With transition-state theory on r²SCAN+rVV10, we obtain for ethanethiol adsorbed on a-SiO₂ slab with 4.1 surface OH per nm² (cell footprint 1.45 nm²) (remark: not checked against measurements; one patch of a glass that a learned potential made; the slab has a lower form) a Arrhenius activation energy of molecular desorption (250 °C) of 0.68 eV, a log10 of the prefactor of molecular desorption in s⁻¹ (250 °C) of 16.1, a log10 of the rate constant of molecular desorption in s⁻¹ (150 °C) of 7.9, a log10 of the rate constant of molecular desorption in s⁻¹ (250 °C) of 9.5, a log10 of the rate constant of molecular desorption in s⁻¹ (350 °C) of 10.5 and a log10 of the rate constant of molecular desorption in s⁻¹ (450 °C) of 11.3.